First-principles data

compound; system; method; remark; result
decomposition of surface-bound CH3CCH to surface-bound CH2CCH and hydrogen adatom on Rh(100); -; harmonic transition-state theory on optB88-vdW//rev-vdW-DF2; the same calculation in rev-vdW-DF2 missed its lab check on barriers; "log10 of the forward rate constant in s⁻¹ at 200 °C 6.9; log10 of the forward rate constant in s⁻¹ at 300 °C 7.8; log10 of the forward rate constant in s⁻¹ at 400 °C 8.5; log₁₀(k_−1/s⁻¹), reverse step, per site with θ = 1 for each reacting adsorbate, T = 300 °C 7.9; log10 of the probability of reaction per surface impingement from the gas at 300 °C 0.0"
the reaction cyclo[CH(O)CHCH2CH2CHCH]* + O* → cyclo[CH(O)CHCHCH2CHCH]* + OH* on Ir(100); -; harmonic transition-state theory on RPBE//rev-vdW-DF2; -; "log10 of the forward rate constant in site⁻¹ s⁻¹ at 200 °C and unit coverages 2.2; log10 of the forward rate constant in site⁻¹ s⁻¹ at 300 °C and unit coverages 4.0; log10 of the forward rate constant in site⁻¹ s⁻¹ at 400 °C and unit coverages 5.3; log₁₀(k_−1/s⁻¹), reverse step, per site with θ = 1 for each reacting adsorbate, T = 300 °C 0.0"
reaction Ti(N(CH3)2)3(Cp)* → Ti(N(CH3)2)3* + (Cp)* on Si-terminated C54-TiSi2(111) precovered with 7.7 CH3 per nm²; surface cell area 1.82 nm²; harmonic transition-state theory on optB88-vdW//rev-vdW-DF2; "the same calculation in rev-vdW-DF2 missed its lab check on clean surfaces' barriers; the surface itself rearranges; an adsorbed state may be short-lived; only an estimate, as no saddle converged; may be too fast, as any rise to the separated fragments isn't counted"; "log10 of the forward rate constant in s⁻¹ at 200 °C -8.5; log10 of the forward rate constant in s⁻¹ at 300 °C -4.6; log10 of the forward rate constant in s⁻¹ at 400 °C -1.9"
the reaction Ru(acac)2(CO)2* → Ru(acac)2(CO)* + CO* on Ru(10-15) precovered with 5.9 CO per nm²; 1.69 nm² cell, acac: acetylacetonate; harmonic transition-state theory on optB88-vdW//rev-vdW-DF2; "the same calculation in rev-vdW-DF2 missed its lab check on clean surfaces' barriers; may be too fast, as any rise to the separated fragments isn't counted"; "log10 of the forward rate constant in s⁻¹ at 200 °C 12.2; log10 of the forward rate constant in s⁻¹ at 300 °C 12.3; log10 of the forward rate constant in s⁻¹ at 400 °C 12.4"